DFT results

We ran DFT (PBEsol) on In2ScN3 in P-3m1 (remark: doubtful) and found that its static dielectric constant is 39.7. When zinc-blende CdTe in F-43m (+2.25% biaxial strain in the (111) plane, other dimensions held) is calculated with r2SCAN+D3(BJ), the strain energy is 10.17 meV per atom and the average in-plane stress (tensile positive) is 2.003 GPa. When Pt<sub>2</sub>CuAl in P3m1 is calculated with DFT (PBEsol), the stiffness matrix element C13 is 132.1 GPa, the stiffness matrix element C33 is 361.8 GPa, the stiffness matrix element C44 is 58.97 GPa, the directionally averaged bare plasma frequency is 5.605 eV, the Drude plasma frequency for light polarized in the basal plane is 6.417 eV and the intraband plasma frequency ω<sub>p</sub> (E ∥ c) is 3.451 eV. As measured, Ti2CGe (211 MAX phase, P63/mmc) at ambient pressure has a resistivity of 30 μΩ cm (300 K). We ran DFT (PBEsol) on Ti<sub>2</sub>CGe MAX phase in P6<sub>3</sub>/mmc (at 12 GPa) and found that its ab-plane electron-phonon resistivity at 300 K is 11.86 μΩ·cm, its 300 K lattice-scattering resistivity along c is 12.47 μΩ·cm, its EPC constant λ is 0.253 and its mean free path of electrons at 300 K is 11.60 nm. When FeB-type LaSi in Pnma is calculated with DFT-LDA, the density of electronic states g(E) within roughly 0.2 eV on either side of the Fermi level is 0.820 states/eV per atom. We ran r2SCAN meta-GGA on Si<sub>4</sub>Ge<sub>3</sub>C in P-43m and found that its formation energy is 0.21 eV/atom. We ran DFT (PBEsol) on Ba<sub>2</sub>Mg<sub>4</sub>BiAs<sub>3</sub> in Cm and found that its cell volume per atom is 28.1 Å^3/atom. When NbGe<sub>3</sub> in I4/mmm is calculated with PET-OMat-S (machine-learned potential), the cell volume per atom is 17.5 Å^3/atom.